First-principles data

Crystal, Case, Functional, Remark, Result
F-bearing a-SiO2 in a rearranged geometry after 1:2 exchange of O for F at 1.4 O sites/nm², 1.45 nm^2 surface supercell, r²SCAN+rVV10, one patch of a glass that a learned potential made, "mean net atomic charge (Bader) before modification, surface Si that gains 1 added F neighbors 3.37 e; avg. Bader partial charge, surface Si carrying 1 added F, after modification 3.38 e; mean Si–O back-bond length before modification, for back bonds that stay intact, surface Si bonded to 1 of the added F 1.619 Å; mean bond distance from surface Si carrying 1 added F to its back-bonded O neighbours, intact bonds, after modification 1.606 Å"
4.0 nm⁻² HCl adsorbed on β-Si3N4(0001) with 6.0 nm⁻² NH2 and 6.0 nm⁻² NH, 1.50 nm^2 surface supercell, r²SCAN+rVV10, -, "⟨q_Bader⟩ before modification, lifted surface N bonded to 2 added H -1.57 e; mean net Bader charge after modification, lifted surface N atoms bonded to 2 added H atoms -1.13 e"
initially clean amorphous InGaZnO4 with 1.7 O atoms per nm² replaced by S, 1.16 nm^2 surface supercell, r²SCAN+rVV10, one patch of a glass that a learned potential made, "mean net atomic charge (Bader) before modification, surface Ga that gains 1 added S neighbors 1.90 e; avg. Bader partial charge, surface Ga carrying 1 added S, after modification 1.73 e; mean Ga–O back-bond length before modification, for back bonds that stay intact, surface Ga bonded to 1 of the added S 1.882 Å; mean bond distance from surface Ga carrying 1 added S to its back-bonded O neighbours, intact bonds, after modification 1.877 Å"
"initially bare anatase TiO2(101), after adsorbing 2.6 HBr per nm²", 1.16 nm² cell, r²SCAN+rVV10, -, "mean net atomic charge (Bader) before modification, surface Ti that gains 1 added Br neighbors 2.30 e; avg. Bader partial charge, surface Ti carrying 1 added Br, after modification 2.31 e; mean Ti–O back-bond length before modification, for back bonds that stay intact, surface Ti bonded to 1 of the added Br 1.912 Å; mean bond distance from surface Ti carrying 1 added Br to its back-bonded O neighbours, intact bonds, after modification 1.966 Å"
"fluorinated α-Al2O3(0001) with a bridging F coverage of 15.3 per nm², in which 2.9 O per nm² have been replaced by 2 F each", 1.37 nm^2 surface supercell, r²SCAN+rVV10, "a rebuilt layer, which a real surface needn't reach", "⟨q_Bader⟩ before modification, lifted surface Al bonded to 2 added F 2.62 e; mean net Bader charge after modification, lifted surface Al atoms bonded to 2 added F atoms 2.64 e; mean length of the intact back bonds to F before the modification (lifted surface Al bonded to 2 F of the added atoms) 1.757 Å; mean length of the intact back bonds to F after the modification (lifted surface Al bonded to 2 F of the added atoms) 1.795 Å"
"hydroxylated rutile SnO2(110), with 4.7 terminal OH and 4.7 bridging OH per nm², after replacing 0.8 OH per nm² by Cl", 1.29 nm^2 surface supercell, r²SCAN+rVV10, sensitive to the slab's thickness, "mean net atomic charge (Bader) before modification, surface Sn that gains 1 added Cl neighbors 2.60 e; avg. Bader partial charge, surface Sn carrying 1 added Cl, after modification 2.54 e; mean Sn–O back-bond length before modification, for back bonds that stay intact, surface Sn bonded to 1 of the added Cl 2.078 Å; mean bond distance from surface Sn carrying 1 added Cl to its back-bonded O neighbours, intact bonds, after modification 2.071 Å"
"HBr-treated amorphous HfO2 (bare before treatment, 7.5 HBr/nm² adsorbed)", 1.20 nm^2 surface supercell, r²SCAN+rVV10, "a rebuilt layer, which a real surface needn't reach; one patch of a glass that a learned potential made", "mean net atomic charge (Bader) before modification, surface O that gains 1 added H neighbors -1.32 e; avg. Bader partial charge, surface O carrying 1 added H, after modification -1.33 e; mean O–Hf back-bond length before modification, for back bonds that stay intact, surface O bonded to 1 of the added H 2.124 Å; mean bond distance from surface O carrying 1 added H to its back-bonded Hf neighbours, intact bonds, after modification 2.224 Å"
Si(100)(2×1)-H (one H atop each dimer atom) with 0.8 I per nm² substituted for H, 1.18 nm^2 surface supercell, r²SCAN+rVV10, -, "mean net atomic charge (Bader) before modification, surface Si that gains 1 added I neighbors 0.68 e; avg. Bader partial charge, surface Si carrying 1 added I, after modification 0.35 e; average backbond length to Si before the modification for surface Si bound to 1 of the added I (intact backbonds only) 2.373 Å; mean Si–Si back-bond length after modification, intact back bonds of surface Si bonded to 1 added I 2.371 Å"